First-principles data

formula  symmetry  case  theory  remark  result
Cd2Hg3S3Se2  Imm2  Sb substituting for Se (site 2 of 2), 1 in 6  TM  doubtful: the moment doesn't fit the electron count, so bands are partly filled on this k-mesh  net spin moment of the cell 0.790 μB; largest spin moment on one atom 0.152 μB
orthorhombic Ca₃SiO  Imma, No. 74  iridium at the calcium position (10-fold site), site fraction 1/18  r²SCAN  -  net spin moment of the cell 1.031 μB; largest spin moment on one atom 0.380 μB
wolframite-type NiMoO4  P2/c  Bi substituting for Mo, 1 in 8  DFT-LDA  not the ground state  net spin moment of the cell 15.07 μB; largest spin moment on one atom 1.467 μB
Mg6CdZnS8  P4/mmm  As substituting for S (next to 6 Mg), 1 in 16  r²SCAN+D3(BJ)  doubtful  net spin moment of the cell 0.333 μB; largest spin moment on one atom 0.140 μB
15R-carborundum  -  vanadium at the silicon position (site 5 of 5), site fraction 1/35  DFT-LDA  -  net spin moment of the cell 1.002 μB; largest spin moment on one atom 0.854 μB
trigonal Ga₆N₂P₃As  P3m1, No. 156  silicon at the arsenic position, site fraction 1/4  GGA-PBEsol  doubtful: the moment doesn't fit the electron count, so bands are partly filled on this k-mesh  net spin moment of the cell 0.556 μB; largest spin moment on one atom 0.091 μB
La2NiRuO6  P21/c  Fe substituting for Ni, 1 in 4  PBE0  -  net spin moment of the cell 18 μB; largest spin moment on one atom 4.081 μB
Mn3Pt  Pm-3m  Ru substituting for Mn, 4.17% Ru  r²SCAN  doubtful: the cells may be in different spin or electronic states, so their differences needn't come from the stated change  net spin moment of the cell 77.94 μB
wurtz-stannite CZSiS  -  indium at the zinc position, site fraction 1/4  LDA+U  doubtful  net spin moment of the cell 0.470 μB; largest spin moment on one atom 0.113 μB
MgZn4O5  R3m  N substituting for O (site 4 of 5), 20% N  DD-RSH-CAM  doubtful  net spin moment of the cell 0.360 μB; largest spin moment on one atom 0.275 μB
orthorhombic H₂NiC₂N₄  Pnnm, No. 58  bismuth at the nickel position, site fraction 1/4  r²SCAN  -  net spin moment of the cell 5 μB; largest spin moment on one atom 1.571 μB
tetragonal trilead tetraoxide  P4₂/mbc, No. 135  strontium at the lead position (6-fold site), site fraction 1/12  DFT-LDA  doubtful  net spin moment of the cell 0.181 μB; largest spin moment on one atom 0.013 μB
tetragonal tungstia  P4̄2₁m, No. 113  indium at the tungsten position, site fraction 1/8  r²SCAN  -  net spin moment of the cell 3 μB; largest spin moment on one atom 0.803 μB
monoclinic Ba₂YB₂O₆Cl  P2₁/m, No. 11  neutral boron-site vacancy (site 1 of 2), 48-atom simulation cell  r²SCAN+rVV10  -  net spin moment of the cell 1 μB; largest spin moment on one atom 0.334 μB
cubic CuH₃NCl  I2₁3, No. 199  neutral nitrogen on the chlorine site, 48-atom simulation cell  r²SCAN  -  net spin moment of the cell 2 μB; largest spin moment on one atom 1.151 μB
stannite Cu₂ZnSiTe₄  -  rhenium at the copper position, site fraction 1/10  r²SCAN  doubtful: the moment doesn't fit the electron count, so bands are partly filled on this k-mesh  net spin moment of the cell 1.5 μB; largest spin moment on one atom 0.774 μB
cobaltic chloride  -  neutral chlorine on the cobalt site in a sheet, 32-atom simulation cell  r²SCAN  -  net spin moment of the cell 2 μB; largest spin moment on one atom 0.444 μB
orthorhombic Ba2SiO4  Pnma  Sb substituting for Si, 1 in 4  r²SCAN+D4  -  net spin moment of the cell 1 μB; largest spin moment on one atom 0.228 μB
tetragonal YGe₂NbO₈  I4̄m2, No. 119  gallium at the germanium position (site 1 of 2), site fraction 1/8  r²SCAN  -  net spin moment of the cell 0.999 μB; largest spin moment on one atom 0.045 μB
monoclinic PbGeP₂O₈  C2/c, No. 15  neutral phosphorus on the germanium site, 48-atom simulation cell  r²SCAN  -  net spin moment of the cell 1 μB; largest spin moment on one atom 0.294 μB
tetragonal ordered AlP₀.₂₅As₀.₂₅Sb₀.₅  I4̄, No. 82  neutral arsenic-site vacancy, 40-atom simulation cell  DFT-LDA  doubtful: the moment doesn't fit the electron count, so bands are partly filled on this k-mesh  net spin moment of the cell 0.561 μB; largest spin moment on one atom 0.076 μB
rhombohedral Al4C3  R-3m  Na substituting for Al (1-fold site), 6.25% Na  mTASK  doubtful: the moment doesn't fit the electron count, so bands are partly filled on this k-mesh  net spin moment of the cell 1.375 μB; largest spin moment on one atom 0.436 μB
Cu3Au-type Ni₃Sn  -  sodium at the tin position, site fraction 1/8  GGA-PBEsol  doubtful  net spin moment of the cell 0.823 μB
rhombohedral Ba₃W₂O₉  R3̄c, No. 167  scandium at the barium position, site fraction 1/6  r²SCAN  -  net spin moment of the cell 1 μB; largest spin moment on one atom 0.182 μB
monoclinic K₂H₂MnOF₅  P2₁/m, No. 11  nitrogen at the oxygen position, site fraction 1/4  r²SCAN+rVV10  not the ground state  net spin moment of the cell 17 μB; largest spin moment on one atom 3.430 μB
Hf2Ge3SiN8  Cm  In substituting for Ge (3-fold site), 1 in 6  r²SCAN  -  net spin moment of the cell 0.938 μB; largest spin moment on one atom 0.131 μB
tetragonal Y₂MnSe₄  I4₁/amd, No. 141  iron at the manganese position, site fraction 1/4  mBEEF  -  net spin moment of the cell 19 μB; largest spin moment on one atom 4.475 μB
chalcopyrite copper aluminum selenide  I4̄2d, No. 122  titanium at the copper position, site fraction 1/10  r²SCAN  doubtful: the moment doesn't fit the electron count, so bands are partly filled on this k-mesh  net spin moment of the cell 2.695 μB; largest spin moment on one atom 1.727 μB
monoclinic Y₂C₃N₆  C2/m, No. 12  ruthenium at the yttrium position, site fraction 1/6  r²SCAN  -  net spin moment of the cell 1 μB; largest spin moment on one atom 0.703 μB
rhombohedral Fr₅AgSb₂  R3̄m, No. 166  tin at the antimony position, site fraction 1/8  r²SCAN  -  net spin moment of the cell 1 μB; largest spin moment on one atom 0.247 μB
rhombohedral CsBeBr₃  R3m, No. 160  selenium at the bromine position, site fraction 1/27  r²SCAN  -  net spin moment of the cell 1 μB; largest spin moment on one atom 0.403 μB
Na3CrH6  R-3  Zn substituting for Cr, 1 in 7  DFT-LDA  doubtful: the moment doesn't fit the electron count, so bands are partly filled on this k-mesh  net spin moment of the cell 18.03 μB; largest spin moment on one atom 2.816 μB